Simulation summary

* α-cristobalite SiO2(101) surface with a single-silanol density of 4.9 nm⁻², reaction O-SiH3* + H2O2 → O-SiH2(OH)* + H2O (oxidant's insertion; following O-H* + SiH3(NiPr2) → O-SiH3* + HNiPr2; the grafted Si is bonded to one O of the surface), surface supercell of 1.63 nm²: transition-state theory on rev-vdW-DF2//r2SCAN+rVV10 (remark: not checked against measurements) log10 of the rate constant of crossing the barrier in s⁻¹ (from the adsorbed state, 300 °C) 7.3, log10 of the rate constant of crossing the barrier in s⁻¹ (from the adsorbed state, 400 °C) 7.9
* GaP(001)-2×2:H, reaction Ga(C2H5)3(g) + H* → Ga(C2H5)2* + C2H6(g) (exchange with a surface group; the molecule's C atom bonds to the surface group's H atom, and the rest of the molecule stays on the surface) at a surface P atom, one hydrogen atom per dimer, 1.18 nm² surface cell: transition-state theory on ωB97M-V//r2SCAN+rVV10 (remark: not checked against measurements) log10 of the rate constant of crossing the barrier in s⁻¹ (from the adsorbed state, 400 °C) 4.4, log10 of the rate constant of crossing the barrier in s⁻¹ (from the adsorbed state, 550 °C) 5.9, log10 of the rate constant of crossing the barrier in s⁻¹ (from the adsorbed state, 700 °C) 6.9
* hydroxylated monoclinic HfO2(001), with 7.6 bridging OH per nm², reaction O-H* + MgCp2 → O-Mg(C5H5)* + CpH (first ligand exchange), 1.06 nm² cell: transition-state theory on rev-vdW-DF2//r2SCAN+rVV10 (remark: r2SCAN+rVV10 missed its lab check on barriers; a higher saddle may lie on the way) log10 of the rate constant of crossing the barrier in s⁻¹ (from the adsorbed state, 100 °C) 10.8, log10 of the rate constant of crossing the barrier in s⁻¹ (from the adsorbed state, 200 °C) 11.1, log10 of the rate constant of crossing the barrier in s⁻¹ (from the adsorbed state, 300 °C) 11.4, log10 of the rate constant of crossing the barrier in s⁻¹ (from the adsorbed state, 400 °C) 11.5
* hydroxylated α-Al2O3(0001), with 15.3 bridging OH per nm², reaction O-H* + O-Ta(OH)4* → (O)2Ta(OH)3* + H2O (condensation; following O-H* + TaCl5 → O-TaCl4* + HCl and then O-TaCl4* + H2O → O-TaCl3(OH)* + HCl and then O-TaCl3(OH)* + H2O → O-TaCl2(OH)2* + HCl and then O-TaCl2(OH)2* + H2O → O-TaCl(OH)3* + HCl and then O-TaCl(OH)3* + H2O → O-Ta(OH)4* + HCl; the grafted Ta is bonded to one O and two OH of the surface), 1.37 nm² cell: transition-state theory on rev-vdW-DF2//r2SCAN+rVV10 (remark: not checked against measurements; the products lie above the transition state) log10 of the rate constant of crossing the barrier in s⁻¹ (100 °C) 7.6, log10 of the rate constant of crossing the barrier in s⁻¹ (200 °C) 8.7, log10 of the rate constant of crossing the barrier in s⁻¹ (300 °C) 9.4, log10 of the rate constant of crossing the barrier in s⁻¹ (400 °C) 9.9